{"formula": "olivine-type ScLiSiO4", "case": "p-type carriers", "xc": "HSE06+SOC", "highest power factor normalised by the relaxation time at 300 K [×10¹⁰ W/(m K² s)]": 21, "highest power factor normalised by the relaxation time at 600 K [×10¹⁰ W/(m K² s)]": 29, "highest power factor normalised by the relaxation time at 900 K [×10¹⁰ W/(m K² s)]": 32}
{"formula": "MgBiO3", "sg": "R-3", "xc": "r2SCAN", "low-frequency dielectric constant": 22}